Relaxed structures from a DFT study of the reaction N-H* + ZrCl4 → N-ZrCl3* + HCl (first ligand exchange) on TiN(111), with a full layer of NH in the places of the next N

They can include metastable forms and reference structures, such as a clean host or a free molecule. Learned potentials proposed many of the starting structures, and made any amorphous part.

A slab (Cl4H12N48O12Ti48Zr), relaxed in r2SCAN+rVV10 with the first 48 atoms held:
125
Lattice="10.3475 0 0 -5.1737 8.9612 0 0 0 27.5" pbc="T T F"
O 1.725 0 6
O 6.898 0 6
O -0.862 1.494 6
O 4.311 1.494 6
O 1.725 2.987 6
O 6.898 2.987 6
O -0.862 4.481 6
O 4.311 4.481 6
O -3.449 5.974 6
O 1.725 5.974 6
O -0.862 7.468 6
O 4.312 7.468 6
Ti 3.449 0 6.95
Ti 8.623 0 6.95
Ti 0.862 1.494 6.95
Ti 6.036 1.494 6.95
Ti -1.725 2.987 6.95
Ti 3.449 2.987 6.95
Ti 0.862 4.481 6.95
Ti 6.036 4.481 6.95
Ti -1.725 5.974 6.95
Ti 3.449 5.974 6.95
Ti -4.311 7.468 6.95
Ti 0.862 7.468 6.95
N 0 0 8.169
N 5.174 0 8.169
N 2.587 1.494 8.169
N 7.761 1.494 8.169
N 0 2.987 8.169
N 5.174 2.987 8.169
N -2.587 4.481 8.169
N 2.587 4.481 8.169
N 0 5.974 8.169
N 5.174 5.974 8.169
N -2.587 7.468 8.169
N 2.587 7.468 8.169
Ti 1.725 0 9.389
Ti 6.898 0 9.389
Ti -0.862 1.494 9.389
Ti 4.311 1.494 9.389
Ti 1.725 2.987 9.389
Ti 6.898 2.987 9.389
Ti -0.862 4.481 9.389
Ti 4.311 4.481 9.389
Ti -3.449 5.974 9.389
Ti 1.725 5.974 9.389
Ti -0.862 7.468 9.389
Ti 4.312 7.468 9.389
N 8.62 0.003 10.608
N 0.862 1.492 10.609
N 6.034 1.495 10.611
N -1.72 2.989 10.609
N 3.447 2.985 10.611
N 0.865 4.481 10.611
N 6.039 4.481 10.609
N -1.72 5.973 10.608
N 3.447 5.977 10.612
N 0.862 7.47 10.609
N 6.034 7.467 10.611
N -1.728 8.958 10.608
Ti 5.166 0.004 11.825
Ti 2.583 1.481 11.838
Ti 7.76 1.505 11.829
Ti 0.008 2.986 11.827
Ti 5.169 2.997 11.831
Ti -2.574 4.482 11.836
Ti 2.593 4.481 11.84
Ti 0.007 5.976 11.827
Ti 5.168 5.964 11.832
Ti -2.587 7.459 11.83
Ti 2.583 7.482 11.84
Ti 5.167 8.959 11.825
N 4.304 1.493 13.045
N 1.726 2.982 13.049
N 6.904 2.994 13.042
N -3.444 5.968 13.042
N 1.726 5.98 13.049
N 4.304 7.468 13.045
N 6.894 0.01 13.052
N -0.862 1.492 13.054
N -0.851 4.48 13.055
N 4.311 4.481 13.066
N -0.862 7.469 13.055
N -3.454 8.952 13.052
Ti 6.043 1.482 14.235
Ti -4.304 7.48 14.236
Ti 3.447 0.001 14.32
Ti 8.621 0.001 14.32
Ti 0.866 1.494 14.306
Ti -1.726 2.99 14.305
Ti 3.439 2.982 14.278
Ti 0.858 4.482 14.272
Ti 6.065 4.481 14.258
Ti -1.727 5.974 14.302
Ti 3.438 5.982 14.281
Ti 0.863 7.468 14.306
N 2.581 1.483 15.335
N 7.749 1.503 15.345
N -2.599 7.459 15.345
N 2.582 7.479 15.334
N 5.173 0.019 15.353
N 0.012 2.992 15.356
N 5.142 3.043 15.424
N -2.584 4.481 15.356
N 2.638 4.481 15.4
N 5.142 5.918 15.425
N 0.012 5.971 15.356
N 5.172 8.943 15.352
H 5.501 2.469 16.207
H 5.501 6.491 16.208
H 2.19 4.475 16.32
H 5.204 0.024 16.37
H 7.693 1.547 16.363
H 2.63 1.614 16.352
H 0.01 2.987 16.374
H 7.742 4.483 16.377
H 0.008 5.972 16.373
H -2.652 7.415 16.363
H 2.631 7.351 16.351
H -5.148 8.94 16.37
Zr 4.639 4.478 17.176
Cl 3.022 2.86 18.136
Cl 3.05 6.12 18.137
Cl 6.302 2.87 18.166
Cl 6.328 6.059 18.162

A slab (Cl4H12N48O12Ti48Zr), relaxed in r2SCAN+rVV10 with the first 48 atoms held:
125
Lattice="10.3475 0 0 -5.1737 8.9612 0 0 0 27.5" pbc="T T F"
O 1.725 0 6
O 6.898 0 6
O -0.862 1.494 6
O 4.312 1.494 6
O 1.725 2.987 6
O 6.898 2.987 6
O -0.862 4.481 6
O 4.312 4.481 6
O -3.449 5.974 6
O 1.725 5.974 6
O -0.862 7.468 6
O 4.312 7.468 6
Ti 3.449 0 6.95
Ti 8.623 0 6.95
Ti 0.862 1.494 6.95
Ti 6.036 1.494 6.95
Ti -1.725 2.987 6.95
Ti 3.449 2.987 6.95
Ti 0.862 4.481 6.95
Ti 6.036 4.481 6.95
Ti -1.725 5.974 6.95
Ti 3.449 5.974 6.95
Ti -4.312 7.468 6.95
Ti 0.862 7.468 6.95
N 0 0 8.17
N 5.174 0 8.17
N 2.587 1.494 8.17
N 7.761 1.494 8.17
N 0 2.987 8.17
N 5.174 2.987 8.17
N -2.587 4.481 8.17
N 2.587 4.481 8.17
N 0 5.974 8.17
N 5.174 5.974 8.17
N -2.587 7.468 8.17
N 2.587 7.468 8.17
Ti 1.725 0 9.389
Ti 6.898 0 9.389
Ti -0.862 1.494 9.389
Ti 4.312 1.494 9.389
Ti 1.725 2.987 9.389
Ti 6.898 2.987 9.389
Ti -0.862 4.481 9.389
Ti 4.312 4.481 9.389
Ti -3.449 5.974 9.389
Ti 1.725 5.974 9.389
Ti -0.862 7.468 9.389
Ti 4.312 7.468 9.389
N 3.449 0.001 10.612
N 8.624 0.001 10.61
N 0.862 1.494 10.611
N 6.036 1.494 10.612
N -1.725 2.988 10.611
N 3.45 2.987 10.61
N 0.863 4.481 10.612
N 6.036 4.481 10.61
N -1.724 5.974 10.611
N 3.45 5.975 10.612
N -4.311 7.468 10.611
N 0.863 7.468 10.61
Ti 0 -0.001 11.833
Ti 2.588 1.496 11.834
Ti 7.763 1.494 11.833
Ti -0.001 2.988 11.834
Ti 5.174 2.99 11.833
Ti -2.586 4.481 11.832
Ti 2.588 4.48 11.835
Ti 0.001 5.977 11.834
Ti 5.177 5.975 11.834
Ti -2.588 7.467 11.833
Ti 2.586 7.471 11.833
Ti 0.001 8.96 11.833
N 6.9 2.987 13.05
N 1.724 5.975 13.05
N -3.449 8.96 13.05
N 6.899 0 13.052
N -0.863 1.493 13.052
N 4.31 1.495 13.051
N 1.726 2.988 13.052
N -0.863 4.481 13.051
N 4.312 4.48 13.052
N -3.448 5.975 13.053
N -0.862 7.467 13.052
N 4.312 7.468 13.052
Ti 8.624 0.003 14.291
Ti 0.863 1.496 14.28
Ti 6.037 1.491 14.28
Ti -1.726 2.988 14.292
Ti 3.45 2.988 14.303
Ti 0.861 4.48 14.286
Ti 6.035 4.484 14.286
Ti -1.725 5.974 14.287
Ti 3.451 5.977 14.282
Ti -4.311 7.472 14.292
Ti 0.865 7.466 14.291
Ti -1.721 8.959 14.286
N -0.001 2.988 15.35
N 0.002 0.003 15.357
N 2.59 1.491 15.351
N 7.759 1.495 15.357
N 5.176 2.99 15.351
N 2.584 4.481 15.351
N 7.759 4.48 15.357
N 0.002 5.973 15.356
N 5.175 5.976 15.35
N -2.586 7.47 15.357
N 2.588 7.466 15.357
N 0.002 8.96 15.35
H 0.007 0.018 16.372
H 5.17 0.022 16.365
H 2.543 1.46 16.364
H 7.744 1.492 16.372
H 0.022 2.982 16.364
H 5.227 2.959 16.364
H 2.581 4.537 16.364
H 7.754 4.475 16.371
H 0.004 5.97 16.371
H 5.158 5.96 16.365
H -2.583 7.473 16.372
H 2.594 7.459 16.372
Cl 5.143 1.53 18.656
Cl 1.371 2.247 18.656
Cl 3.879 5.154 18.656
Zr 3.464 2.977 19.443
Cl 3.464 2.976 21.773

A slab (Cl3H11N48O12Ti48Zr), relaxed in r2SCAN+rVV10 with the first 48 atoms held:
123
Lattice="10.3475 0 0 -5.1737 8.9612 0 0 0 27.5" pbc="T T F"
O 1.725 0 6
O 6.898 0 6
O -0.862 1.494 6
O 4.311 1.494 6
O 1.725 2.987 6
O 6.898 2.987 6
O -0.862 4.481 6
O 4.311 4.481 6
O -3.449 5.974 6
O 1.725 5.974 6
O -0.862 7.468 6
O 4.312 7.468 6
Ti 3.449 0 6.95
Ti 8.623 0 6.95
Ti 0.862 1.494 6.95
Ti 6.036 1.494 6.95
Ti -1.725 2.987 6.95
Ti 3.449 2.987 6.95
Ti 0.862 4.481 6.95
Ti 6.036 4.481 6.95
Ti -1.725 5.974 6.95
Ti 3.449 5.974 6.95
Ti -4.311 7.468 6.95
Ti 0.862 7.468 6.95
N 0 0 8.169
N 5.174 0 8.169
N 2.587 1.494 8.169
N 7.761 1.494 8.169
N 0 2.987 8.169
N 5.174 2.987 8.169
N -2.587 4.481 8.169
N 2.587 4.481 8.169
N 0 5.974 8.169
N 5.174 5.974 8.169
N -2.587 7.468 8.169
N 2.587 7.468 8.169
Ti 1.725 0 9.389
Ti 6.898 0 9.389
Ti -0.862 1.494 9.389
Ti 4.311 1.494 9.389
Ti 1.725 2.987 9.389
Ti 6.898 2.987 9.389
Ti -0.862 4.481 9.389
Ti 4.311 4.481 9.389
Ti -3.449 5.974 9.389
Ti 1.725 5.974 9.389
Ti -0.862 7.468 9.389
Ti 4.312 7.468 9.389
N 3.45 0 10.609
N 8.627 0 10.61
N 0.869 1.494 10.607
N 6.036 1.494 10.609
N -1.724 2.986 10.609
N 3.449 2.993 10.614
N 0.864 4.481 10.611
N 6.03 4.484 10.613
N -1.729 5.969 10.607
N 3.448 5.977 10.614
N 0.861 7.464 10.61
N 6.035 7.467 10.611
Ti 0.013 0.007 11.831
Ti 5.177 0.006 11.825
Ti 2.597 1.496 11.833
Ti 7.754 1.494 11.825
Ti 0.002 2.981 11.823
Ti 5.178 2.982 11.832
Ti 2.588 4.488 11.841
Ti 7.755 4.475 11.832
Ti -0.014 5.967 11.832
Ti 5.168 5.976 11.839
Ti -2.582 7.464 11.823
Ti 2.582 7.478 11.837
N 4.315 1.501 13.05
N 9.486 1.486 13.04
N 6.89 2.987 13.049
N -0.868 4.467 13.049
N -0.857 7.463 13.041
N -3.434 8.959 13.049
N 6.892 0.011 13.051
N 1.727 2.986 13.053
N 4.303 4.495 13.065
N 1.726 5.974 13.051
N 6.898 5.971 13.053
N 4.311 7.466 13.051
Ti -1.715 2.984 14.246
Ti -1.724 8.949 14.248
Ti 0.879 1.494 14.296
Ti 6.028 1.506 14.263
Ti 3.458 2.994 14.309
Ti 0.853 4.478 14.296
Ti 6.025 4.478 14.309
Ti -1.733 5.962 14.294
Ti 0.863 7.439 14.264
Ti -4.303 7.476 14.293
Ti 3.476 8.949 14.264
Ti 3.419 6.029 14.362
N 0.026 0.006 15.322
N -0.006 2.974 15.35
N 5.172 2.991 15.346
N -0.017 5.954 15.323
N 2.608 1.485 15.353
N 2.576 4.486 15.359
N 7.757 4.458 15.353
N 5.175 5.987 15.36
N -2.572 7.466 15.351
N 2.562 7.513 15.366
N 7.748 1.424 15.452
N 0.067 8.938 15.454
H 4.647 0.075 16.283
H 7.951 1.993 16.28
H 0.032 6.037 16.34
H 5.102 8.958 16.34
H 2.581 1.487 16.37
H 5.243 2.872 16.36
H -0.002 2.982 16.366
H -2.582 4.482 16.369
H 2.561 4.514 16.376
H 5.16 6.019 16.376
H -2.584 7.465 16.367
Zr 1.856 8.737 16.936
Cl 5.975 1.663 18.186
Cl 0.709 7.036 18.243
Cl 3.906 8.823 18.243

A slab (Cl3H11N48O12Ti48Zr), relaxed in r2SCAN+rVV10 with the first 48 atoms held:
123
Lattice="10.3475 0 0 -5.1737 8.9612 0 0 0 27.5" pbc="T T F"
O 1.725 0 6
O 6.898 0 6
O -0.862 1.494 6
O 4.312 1.494 6
O 1.725 2.987 6
O 6.898 2.987 6
O -0.862 4.481 6
O 4.312 4.481 6
O -3.449 5.974 6
O 1.725 5.974 6
O -0.862 7.468 6
O 4.312 7.468 6
Ti 3.449 0 6.95
Ti 8.623 0 6.95
Ti 0.862 1.494 6.95
Ti 6.036 1.494 6.95
Ti -1.725 2.987 6.95
Ti 3.449 2.987 6.95
Ti 0.862 4.481 6.95
Ti 6.036 4.481 6.95
Ti -1.725 5.974 6.95
Ti 3.449 5.974 6.95
Ti -4.312 7.468 6.95
Ti 0.862 7.468 6.95
N 0 0 8.17
N 5.174 0 8.17
N 2.587 1.494 8.17
N 7.761 1.494 8.17
N 0 2.987 8.17
N 5.174 2.987 8.17
N -2.587 4.481 8.17
N 2.587 4.481 8.17
N 0 5.974 8.17
N 5.174 5.974 8.17
N -2.587 7.468 8.17
N 2.587 7.468 8.17
Ti 1.725 0 9.389
Ti 6.898 0 9.389
Ti -0.862 1.494 9.389
Ti 4.312 1.494 9.389
Ti 1.725 2.987 9.389
Ti 6.898 2.987 9.389
Ti -0.862 4.481 9.389
Ti 4.312 4.481 9.389
Ti -3.449 5.974 9.389
Ti 1.725 5.974 9.389
Ti -0.862 7.468 9.389
Ti 4.312 7.468 9.389
N 3.451 0 10.61
N 8.627 0 10.611
N 0.869 1.495 10.607
N 6.037 1.494 10.61
N -1.724 2.986 10.61
N 3.45 2.993 10.614
N 0.864 4.481 10.613
N 6.03 4.484 10.613
N -1.728 5.969 10.607
N 3.448 5.977 10.615
N 0.861 7.464 10.61
N 6.035 7.467 10.613
Ti 0.014 0.009 11.832
Ti 5.178 0.006 11.827
Ti 2.596 1.496 11.834
Ti 7.754 1.494 11.827
Ti 0.002 2.98 11.825
Ti 5.179 2.982 11.832
Ti 2.59 4.489 11.842
Ti 7.754 4.475 11.833
Ti -0.014 5.968 11.833
Ti 5.167 5.976 11.841
Ti -2.582 7.463 11.824
Ti 2.581 7.478 11.837
N 4.315 1.501 13.049
N 9.487 1.486 13.041
N 6.891 2.987 13.05
N -0.868 4.467 13.049
N -0.857 7.463 13.041
N -3.435 8.959 13.05
N 6.892 0.011 13.05
N 1.727 2.986 13.054
N 4.303 4.495 13.066
N 1.727 5.974 13.052
N 6.898 5.971 13.054
N 4.311 7.466 13.052
Ti -1.714 2.983 14.246
Ti -1.724 8.95 14.247
Ti 0.88 1.495 14.298
Ti 6.029 1.507 14.263
Ti 3.458 2.996 14.307
Ti 0.854 4.478 14.295
Ti 6.026 4.478 14.307
Ti -1.733 5.96 14.298
Ti 0.862 7.439 14.264
Ti -4.303 7.476 14.294
Ti 3.476 8.949 14.264
Ti 3.419 6.029 14.366
N 0.026 0.006 15.323
N 5.172 2.991 15.346
N -0.018 5.955 15.324
N 2.608 1.485 15.354
N -0.006 2.974 15.351
N 2.577 4.486 15.36
N 7.757 4.458 15.354
N 5.175 5.986 15.361
N -2.572 7.466 15.352
N 2.561 7.514 15.367
N 7.747 1.425 15.453
N 0.067 8.938 15.454
H 10.275 0 16.341
H 4.646 0.078 16.282
H 7.956 1.993 16.28
H 0.036 6.036 16.341
H 2.586 1.489 16.37
H 5.242 2.87 16.36
H -0.001 2.984 16.367
H -2.582 4.481 16.37
H 2.562 4.508 16.377
H 5.163 6.01 16.377
H -2.581 7.466 16.368
Zr 1.853 8.74 16.936
Cl 5.946 1.653 18.184
Cl 0.728 7.025 18.245
Cl 3.902 8.852 18.244

A slab (Cl3H11N48O12Ti48Zr), relaxed in r2SCAN+rVV10 with the first 48 atoms held:
123
Lattice="10.3475 0 0 -5.1737 8.9612 0 0 0 27.5" pbc="T T F"
O 1.725 0 6
O 6.898 0 6
O -0.862 1.494 6
O 4.311 1.494 6
O 1.725 2.987 6
O 6.898 2.987 6
O -0.862 4.481 6
O 4.311 4.481 6
O -3.449 5.974 6
O 1.725 5.974 6
O -0.862 7.468 6
O 4.312 7.468 6
Ti 3.449 0 6.95
Ti 8.623 0 6.95
Ti 0.862 1.494 6.95
Ti 6.036 1.494 6.95
Ti -1.725 2.987 6.95
Ti 3.449 2.987 6.95
Ti 0.862 4.481 6.95
Ti 6.036 4.481 6.95
Ti -1.725 5.974 6.95
Ti 3.449 5.974 6.95
Ti -4.311 7.468 6.95
Ti 0.862 7.468 6.95
N 0 0 8.169
N 5.174 0 8.169
N 2.587 1.494 8.169
N 7.761 1.494 8.169
N 0 2.987 8.169
N 5.174 2.987 8.169
N -2.587 4.481 8.169
N 2.587 4.481 8.169
N 0 5.974 8.169
N 5.174 5.974 8.169
N -2.587 7.468 8.169
N 2.587 7.468 8.169
Ti 1.725 0 9.389
Ti 6.898 0 9.389
Ti -0.862 1.494 9.389
Ti 4.311 1.494 9.389
Ti 1.725 2.987 9.389
Ti 6.898 2.987 9.389
Ti -0.862 4.481 9.389
Ti 4.311 4.481 9.389
Ti -3.449 5.974 9.389
Ti 1.725 5.974 9.389
Ti -0.862 7.468 9.389
Ti 4.312 7.468 9.389
N 3.45 0 10.61
N 8.627 0 10.61
N 0.869 1.495 10.607
N 6.036 1.494 10.609
N -1.724 2.986 10.61
N 3.449 2.993 10.613
N 0.864 4.481 10.613
N 6.03 4.484 10.613
N -1.729 5.969 10.607
N 3.448 5.977 10.614
N 0.861 7.464 10.61
N 6.035 7.467 10.612
Ti 0.014 0.008 11.832
Ti 5.178 0.006 11.825
Ti 2.596 1.496 11.833
Ti 7.754 1.494 11.825
Ti 0.002 2.98 11.824
Ti 5.178 2.982 11.831
Ti 2.589 4.488 11.841
Ti 7.754 4.475 11.832
Ti -0.014 5.968 11.832
Ti 5.167 5.976 11.84
Ti -2.582 7.463 11.823
Ti 2.581 7.477 11.836
N 6.892 0.011 13.05
N 4.315 1.501 13.048
N 9.486 1.486 13.041
N 6.891 2.987 13.049
N -0.868 4.467 13.049
N -0.857 7.463 13.041
N -3.435 8.959 13.049
N 1.727 2.986 13.053
N 4.303 4.495 13.065
N 1.727 5.973 13.051
N 6.898 5.971 13.053
N 4.31 7.466 13.051
Ti -1.714 2.983 14.246
Ti -1.725 8.949 14.247
Ti 0.88 1.495 14.297
Ti 6.028 1.506 14.262
Ti 3.458 2.996 14.307
Ti 0.853 4.478 14.294
Ti 6.025 4.478 14.307
Ti -1.733 5.96 14.297
Ti 0.862 7.439 14.263
Ti -4.303 7.475 14.293
Ti 3.476 8.949 14.264
Ti 3.419 6.029 14.366
N 0.026 0.006 15.323
N 5.172 2.99 15.346
N -0.018 5.955 15.323
N 2.608 1.485 15.353
N -0.006 2.974 15.35
N 2.576 4.486 15.359
N 7.757 4.458 15.353
N 5.175 5.986 15.36
N -2.573 7.466 15.351
N 2.561 7.514 15.366
N 7.748 1.425 15.452
N 0.067 8.939 15.453
H 4.645 0.077 16.281
H 7.953 1.994 16.279
H 0.035 6.037 16.34
H 5.102 8.96 16.34
H 2.586 1.49 16.37
H 5.244 2.869 16.359
H 0 2.983 16.367
H -2.584 4.481 16.37
H 2.562 4.509 16.376
H 5.164 6.012 16.377
H -2.583 7.464 16.367
Zr 1.854 8.739 16.935
Cl 5.957 1.661 18.182
Cl 0.719 7.032 18.245
Cl 3.903 8.841 18.244
